crystal & symmetry & system & theory & remark & density [g/cm³] \\
\hline
rhombohedral InAu$_6$ & R-3 & at 5 GPa & r2SCAN & doubtful & 17.46 \\